Computed values

## unpassivated Ge(100) reconstructed into asymmetric dimers with p(2×2) periodicity, band of the C-C stretch of CH3 bonded to C (mixed with the rock of CH3 bonded to N; the highest in wavenumber of 3 such; one mode per cell) at the reacting site after the step Hf(NEtMe)4 → Hf(NEtMe)3* + NEtMe*, 1.3 nm² cell
DFT-PBEsol results
remark: another conformer than in r2SCAN+rVV10; the product may have lower forms
d_avg of the bonds involved in the stretching mode: 1.509 Å

## clean Si(001)-2×1, band of the antisymmetric Si-H stretch of SiH2 bonded to Cl and Ge (one mode per cell) at the reacting site after the step SiH3Cl(g) → SiH2Cl* + H* (at neighbouring atoms of two dimers in one row (bare Si and bare Ge)), 2.4 nm² cell
rev-vdW-DF2 results
remark: the product may have lower forms
d_avg of the bonds involved in the stretching mode: 1.494 Å

## SiO2(101) (α-cristobalite, 4.9 single silanols/nm²), band of the Hf-O stretch of OH bonded to Hf (mixed with the bend of OH bonded to Hf; the 3rd highest in wavenumber of 3 such; 2 modes per cell) at the reacting site before the step Hf-O-H* + AlMe3 → Hf-O-AlMe2* + CH4 (earlier: HfCl4 binds at O-H and loses Cl as HCl, then H2O replaces the grafted group's Cl with OH, releasing HCl (three times)), 1.6 nm² cell
rev-vdW-DF2 results
d_avg of the bonds involved in the stretching mode: 2.028 Å

## β-Si3N4(0001) with 6.0 NH2 and 6.0 NH per nm², band of the antisymmetric N-H stretch of weakly hydrogen-bonded NH2 bonded to Hf and Si (the higher in wavenumber of 2 such; one mode per cell) at the reacting site before the step N-HfCl(NH2)2* + NH3 → N-Hf(NH2)3* + HCl (earlier: HfCl4 binds at N-H and loses Cl as HCl, then NH3 replaces the grafted group's Cl with NH2, releasing HCl (twice)), 1.5 nm² cell
DFT-PBEsol results
d_avg of the bonds involved in the stretching mode: 1.022 Å

## adsorbate-free Ir(111), band of the Ir-C stretch of CH2 bonded to C and Ir (mixed with the skeletal bend at CH2 bonded to two C; one mode per cell) at the reacting site after the step Ru(EtCp)2 → C14H17Ru* + H* (Ru(EtCp)2 dissociates at a C-H bond of an ethyl's CH3), 1.0 nm² cell
r2SCAN+rVV10 results
remark: the product may have lower forms
d_avg of the bonds involved in the stretching mode: 2.129 Å
bond-parallel Cartesian force constant k_∥ between the two bonded atoms: 6.7 eV/Å²
weight of the assigned motion in the band: 37 %

## adsorbate-free Al(111), band of the antisymmetric C-H stretch of CH3 bonded to Si (4 modes per cell) at the reacting site after the step SiMe3* → SiMe2* + Me* (earlier: SiMe3(NMe2) dissociates at its bond to NMe2), 1.1 nm² cell
DFT-PBEsol results
remark: the product may have lower forms
d_avg of the bonds involved in the stretching mode: 1.105 Å

## surface-hydroxylated α-Al2O3(0001) with bridge-bonded OH at an areal density of 15.3 nm⁻², band of the O-H stretch of hydrogen-bonded OH bonded to two Al (the higher in wavenumber of 2 such; one mode per cell) at the reacting site before the step O-H* + O-Hf(OH)3* → (O)2Hf(OH)2* + H2O (earlier: HfCl4 binds at O-H and loses Cl as HCl, then H2O replaces the grafted group's Cl with OH, releasing HCl (three times)), 1.4 nm² cell
DFT-PBEsol results
d_avg of the bonds involved in the stretching mode: 0.984 Å

## hydroxylated m-HfO2(001) (7.6 μ-OH per nm²), band of the antisymmetric Hf-O stretch of O bonded to three Hf (mixed with the antisymmetric Hf-O stretch of O bonded to two Hf; the highest in wavenumber of 3 such; one mode per cell) at the reacting site after the step O-H* + (O)2HfCl2* → (O)3HfCl* + HCl (earlier: HfCl4 binds at O-H and loses Cl as HCl, then the grafted group loses Cl as HCl to another O-H; one surface proton had also moved), 1.1 nm² cell
DFT-PBEsol results
remark: the product may have lower forms
d_avg of the bonds involved in the stretching mode: 2.062 Å

## a-InGaZnO4 (6.9 OH/nm²), band of the antisymmetric Zn-O stretch of O bonded to Al and two Zn (one mode per cell) at the reacting site after the step O-AlCl2* + H2O → O-AlCl(OH)* + HCl (earlier: AlCl3 monomer binds at O-H and loses Cl as HCl), 1.2 nm² cell
DFT-PBEsol results
remark: one small patch, and a learned potential made the glass; the product may have lower forms
d_avg of the bonds involved in the stretching mode: 1.934 Å

## bare Ru(0001), band of the O-C stretch of CH3 bonded to O (one mode per cell) at the reacting site before the step OMe* → H2C=O* + H* (earlier: OMe is adsorbed alone), 1.0 nm² cell
rev-vdW-DF2 results
d_avg of the bonds involved in the stretching mode: 1.439 Å

## hydroxylated MgO(111), with 13.1 bridging OH per nm², band of the O-H stretch of hydrogen-bonded OH bonded to three Mg (3 modes per cell) at the reacting site after the step O-H* + HfCl4 → O-HfCl3* + HCl, 0.9 nm² cell
DFT-PBEsol results
remark: the product may have lower forms
d_avg of the bonds involved in the stretching mode: 0.978 Å

## bare Mo(110), band of the symmetric N-C stretch of CH3 bonded to N (one mode per cell) at the reacting site after the step SiMe3(NMe2) → SiMe3* + NMe2*, 1.1 nm² cell
DFT-PBEsol results
remark: the product may have lower forms
d_avg of the bonds involved in the stretching mode: 1.462 Å